Computed values

Compound & Symmetry & Case & Method & Remark & ΔE_sub [eV] \\
\hline
NaLa2FeO6 & R-3, #148 & Mn-for-Fe substitution, substituted fraction x = 1/4 & r²SCAN+rVV10 & - & -0.77 \\
Hf3Si2 & P4/mbm, #127 & Ga-for-Hf substitution (4-fold site), substituted fraction x = 1/18 & HSE06 & doubtful: it includes the strain energy of another functional's geometry & 1.39 \\
CsSrF3 & Pm-3m & Sc substituting for Sr, 1 in 8 & PBEsol & - & 1.77 \\
HfSTe & P-3m1, #164 & Sb-for-Te substitution, substituted fraction x = 1/8 & optB88-vdW & doubtful: it includes the strain energy of another functional's geometry & 1.33 \\
ordered Hf0.8Ti0.2C & I4/m, #87 & Ta-for-Ti substitution, substituted fraction x = 1/4 & PET-OMat-S (machine-learned potential) & - & -0.34 \\
LiNbO3-type ZnGeO3 & R3c & In substituting for Zn, 1 in 8 & optB86b-vdW & doubtful: it includes the strain energy of another functional's geometry & 1.05 \\
Ba5SnGe2 & Fmmm, #69 & Rb-for-Ba substitution (14-fold site), substituted fraction x = 1/20 & r²SCAN+D3(BJ)-ATM & - & 0.75 \\
ThCoSb & F-43m, #216 & Pt-for-Co substitution, substituted fraction x = 1/8 & HSE06 & doubtful: it includes the strain energy of another functional's geometry & -1.41 \\
L12 TiCo3 & Pm-3m & Ga substituting for Co, 1 in 24 & PBEsol & - & -0.92 \\
PdAgO3 & Cmmm, #65 & N-for-O substitution (3-fold site), substituted fraction x = 1/18 & LDA & doubtful: it includes the strain energy of another functional's geometry & 2.21 \\
MgZn2SeTe2 & P3m1, #156 & As-for-Te substitution (next to 3 Mg and 1 Zn), substituted fraction x = 1/18 & PBEsol & - & 1.41 \\
IrSn & P-3m1, #164 & Lu-for-Sn substitution, substituted fraction x = 1/18 & OFR2 & doubtful: it includes the strain energy of another functional's geometry & -0.82 \\